First-principles data

optB86b-vdW run on beta-GaS (space group P63/mmc) finished: sound velocity, longitudinal = 4.04 km s⁻¹, transverse sound velocity = 2.37 km s⁻¹, Debye characteristic temperature = 258 K; vs experimental value: Debye temperature = 215 K (hexagonal)